Calculated properties

substitutional P on the Si sublattice at the Σ3 (112)[1-10] symmetric tilt boundary in fluorite CoSi2, 2.89 solute atoms per nm² / DFT-r2SCAN (remark: the solute's site lies off the boundary plane) / shortest P-Co distance: 2.15 Å / shortest P-Si distance: 2.55 Å / Bader charge of the P solute: -0.50 e / expansion normal to the boundary, relative to the clean one: -0.03 Å